the gas-phase abstraction Ni(tmeda)Cl2 + NH2 → Ni(CH3N(CH3)CH2CHN(CH3)CH3)Cl2 + NH3 (tmeda: tetramethylethylenediamine) was studied in ωB97X-D3(BJ) (remark: spin-contaminated), where its Hirshfeld charge on the Ni in the first product equals 0.19 e.